Calculated properties

According to r2SCAN meta-GGA, Ba2ScPuO6 (space group Fm-3m) has an energy liberated on incorporation of CO$_{2}$ of 1.95 eV per molecule and a first-step gravimetric CO$_{2}$ capacity of 10.0 %.
At the r2SCAN meta-GGA level, cubic double perovskite barium magnesium rhenium oxide shows an energy liberated on incorporation of CO$_{2}$ of 1.43 eV per molecule and a first-step gravimetric CO$_{2}$ capacity of 12.6 %.
At the r2SCAN meta-GGA level, Sr$_{2}$CrTaO$_{6}$ (space group Fm$\bar{3}$m, #225) shows an energy liberated on incorporation of CO$_{2}$ of 1.33 eV per molecule and a first-step gravimetric CO$_{2}$ capacity of 13.1 %.
At the r2SCAN meta-GGA level, Ba$_{2}$GdPaO$_{6}$ (space group Fm$\bar{3}$m, #225) shows an energy liberated on incorporation of CO$_{2}$ of 2.48 eV per molecule and a first-step gravimetric CO$_{2}$ capacity of 11.6 %.
According to DFT (PBE), cubic double perovskite Ba$_{2}$ScOsO$_{6}$ (species: CO2, start: crystal) has an energy liberated on incorporation of CO$_{2}$ of 1.17 eV per molecule and a first-step gravimetric CO$_{2}$ capacity of 12.7 %.